LaRh in Cmcm, No. 63, element: Rh
functional: r2SCAN, initial state alone
mean initial-state Rh 3d5/2 core-level binding energy: 305.94 eV
span of 3d5/2 core-level energies over all rhodium sites without final-state effects: 0.00 eV